First-principles data

Ge3 Si7 (space group No. 8), uniaxial [100] strain of -1.2% | PET-OMAD-S (machine-learned potential) | average volume per atom 20.6 A^3/atom
Ge2 In1 S5 Sc1 (space group No. 156) | rVV10 | calculated energy gap 0.00 eV
Fe1 In1 O3 (space group No. 221), lattice parameters set to LaFeO3 values | PBE+U | density of states within about 0.2 eV of the Fermi energy 0.270 states/eV per atom | spin polarisation near the Fermi level 36.18 % | maximum spin magnetic moment on a single atom 4.082 μ_B
Ag1 Mo5 (space group No. 10) | MACE-MPA-0 (machine-learned potential) | bulk elastic modulus 229 GPa
Al3 Cu2 Ni1 (space group No. 42) | PET-OMat-S (machine-learned potential) | average volume per atom 13.7 A^3/atom
tetragonal InTe (space group I4/mcm), -1.5% uniaxial strain along [110] | PBE | ΔE vs. the undeformed cell 0.934 meV per atom | stress along the uniaxial loading direction (positive for tension) -0.474 GPa
Hg4SSe3 (space group P3m1), +1.2% biaxial strain in the (0001) plane | r2SCAN | average volume per atom 29.2 A^3/atom
Al1 In4 P5 (space group No. 44) | rVV10 | electron band mass 0.06 mₑ